First-principles data

Boltzmann equation in r2SCAN gives CdMg4Te5 (space group #82) (temperature: 300) a mean lattice thermal conductivity at 300 K by the Boltzmann equation in r2SCAN of 6.48 W/(m K), a lattice thermal conductivity in r2SCAN at 300 K in the worst direction of 6.19 W/(m K), a ratio of the lattice thermal conductivity in r2SCAN at 300 K in the best direction to that in the worst of 1.07, a mean width of the phonons, as a share of their frequency, in r2SCAN at 300 K of 1.0 % and a share of the lattice thermal conductivity that is tunnelling between modes at 300 K by the Boltzmann equation in r2SCAN of 1.09 %.
DD-r2SCANH with spin-orbit coupling predicts that In3GaP4 (space group P-43m) has an excess of the least direct gap over the band gap by DD-r2SCANH of 0.00 eV.